{"formula": "free-standing (101) slab of polar orthorhombic (Pca21) ZrO2 with 8 cation layers", "case": "polar axis c, bare", "xc": "r2SCAN+rVV10", "remark": "the same calculation in HSE06 missed its lab check; it may have no barrier to the lower form; only metastable; the k-mesh can miss a band edge", "ionization energy (IE) from the bulk VBM at the face with positive polarization charge [eV]": 5.95, "IE from the bulk valence band edge (P⁻ face) [eV]": 7.62}